Computed values

| crystal | symmetry | method | result |
|---|---|---|---|
| Ag2AuGaF6 | P21/c | r2SCAN+rVV10 | volumetric mass density 7.24 g/cm3; energy relative to the most stable decomposition products 68 meV per atom; cohesive energy (E_coh) 3.62 eV atom⁻¹ |
| disodium sulfate-III | - | DFT (PBE) | total magnetic moment per atom 0.00 μ_B/atom |